1. Sc₃Au₂Cu(110) surface (P4/mmm, #123), film thickness 7.0 Å: r²SCAN density of states within about 0.2 eV of the Fermi energy 0.805 states/eV per atom